When a single Ru atom adsorbed at the B step edge (triangular microfacet) of Au(111) is calculated with r2SCAN+rVV10 (remark: this method missed its lab check on metal adatoms; probably depends on the cell's size; one such structure, met by chance), the adsorption energy from the free atom, once it has entered or rearranged the surface is -4.458 eV.

When an H atom (of a hydroxyl; nearest O at 0.978 and 1.75 Å; its O has Ga at 1.91 Å (which has 6 O), Ga at 2.13 Å (4 O), Ga at 2.18 Å (5 O)) at interstitial H (charge -1; as a hydroxyl; nearest metals Ga at 2.2 Å, Ga at 2.3 Å, Ga at 2.3 Å, Ga at 2.6 Å and Ga at 2.7 Å) in non-crystalline In-Ga oxide of metal composition In:Ga = 1:5 is calculated with HSE06 on r2SCAN geometries (remark: such values missed their lab check, which had only other elements; a learned potential made the glass; metals trap two of the electrons, and in HSE06 such forms are almost never as stable as charge +1; includes a lasting rearrangement of the glass), the quadrupole coupling C_Q of ²H is 0.246 MHz and the field-gradient asymmetry η is 0.07.